Simulation summary

GdMgAlO4 (P21/c), interstitial H by r2SCAN => relaxation volume Ω_rel of an interstitial hydrogen atom 2.7 Å^3, ΔM_tot of the cell on adding one H atom 0.51 Bohr magnetons
Li2ScInO4 (I-4m2, No. 119), H_i by r2SCAN => relaxation volume Ω_rel of an interstitial hydrogen atom 11.6 Å^3, ΔM_tot of the cell on adding one H atom 0.00 Bohr magnetons